At the PBE level, ordered Hf0.75Zr0.25N (Cm, no. 8) shows a density of electronic states g(E) within roughly 0.4 eV on either side of the Fermi level of 0.251 states/eV per atom.

According to revPBE, the (100) NiFe surface (C2/m, no. 12) (16.5 Å film) has an electron work function of 4.66 eV.

At the revPBE level, the (11-20) TaNbMo3 surface (R3m, no. 160) (9.1 Å film) shows a density of electronic states g(E) within roughly 0.2 eV on either side of the Fermi level of 0.751 states/eV per atom.

According to PBE, the (100) marcasite-type RuSb2 surface (12.0 Å film) has a mean distance to the closest neighbouring atom of 2.603 Å, a vertical distance between the film's topmost and bottommost nuclei of 11.25 Å and a smallest interatomic separation of 2.559 Å.